Crystal & Theory & Remark & 0 K thermochemical threshold energy [eV] \\
\hline
gas-phase electron-impact dissociative ionization e + CoH(CO)4 → CoH(CO)3⁺ + CO + 2e & B2GP-PLYP-D3(BJ)//ωB97X-D3(BJ) & not checked against measurements; the double hybrid and the other functionals disagree & 10.84 \\